Crystal & System & Theory & Remark & out-of-plane IR intensity per cell [km/mol] \\
\hline
clean Si(001)-(2×1) surface & band of the antisymmetric B-H stretch of BH2 bonded to Si (one mode per cell) at the reacting site after the step BH3(g) → BH2* + H* (at the two atoms of one dimer (bare Si and bare Si)), cell covering 2.4 square nanometres & rev-vdW-DF2 & not checked against measurements; the product may have lower forms & 0.0 \\